Computed values

AlIn₃NP₃ (Cm, no. 8), +1.8% shear, axes [001] and [010]; GFN1-xTB (tight binding); strain energy Es 0.568 meV/atom; stress in shear 0.460 GPa
Si2CGe (I-42d), -0.75% biaxial strain in the (001) plane; PET-OMat-S (machine-learned potential); strain energy Es 1.280 meV/atom; avg. in-plane stress (+ = tension) -1.753 GPa
PdNiVTi₅ (Pmm2, no. 25), (100) in-plane biaxial strain of +4.5%, no out-of-plane cell relaxation; PET-OMat-S (machine-learned potential); strain energy Es 54.48 meV/atom; avg. in-plane stress (+ = tension) 11.55 GPa
SnRh₃ (I4/mmm, no. 139), (100) in-plane biaxial strain of -3%, no out-of-plane cell relaxation; SevenNet-l3i5 (machine-learned potential); strain energy Es 39.06 meV/atom; avg. in-plane stress (+ = tension) -14.65 GPa
Cu₂BaGeSe₄ (I222, no. 23), (001) in-plane biaxial strain of +1.5%, no out-of-plane cell relaxation; PBE0; strain energy Es 2.920 meV/atom; avg. in-plane stress (+ = tension) 1.150 GPa
ordered HgSe₀.₇₅Te₀.₂₅ (R3m, no. 160), under biaxial strain of -1.2% in the (112̄0) plane; PBEsol; strain energy Es 1.834 meV/atom; avg. in-plane stress (+ = tension) -0.841 GPa
SnSb₂Te₄ (R3̄m, no. 166), -1.5% [11̄00] uniaxial strain, lateral dimensions fixed; rVV10; strain energy Es 1.788 meV/atom; σ (uniaxial, tension positive) -1.139 GPa
magnesium orthogermanate (Imma, no. 74), +2% [001] uniaxial strain, lateral dimensions fixed; PET-OMat-S (machine-learned potential); strain energy Es 2.731 meV/atom; σ (uniaxial, tension positive) 4.015 GPa
Cd2SnSiAs4 (I-42m), +3.6% uniaxial strain along [100]; HSE06; strain energy Es 5.445 meV/atom; σ (uniaxial, tension positive) 1.934 GPa
YCaSeS (R3m, no. 160), +2.4% shear, axes [0001] and [11̄00]; MACE-MPA-0 (machine-learned potential); strain energy Es 2.440 meV/atom; stress in shear 1.397 GPa
HfTiN2S (I4mm), +0.5% biaxial strain in the (001) plane; MS0; strain energy Es 0.478 meV/atom; avg. in-plane stress (+ = tension) 1.157 GPa
GaCd₂AgTe₄ (I4̄2m, no. 121), under biaxial strain of +1% in the (001) plane; PET-OMAD-S (machine-learned potential); strain energy Es 0.896 meV/atom; avg. in-plane stress (+ = tension) 0.434 GPa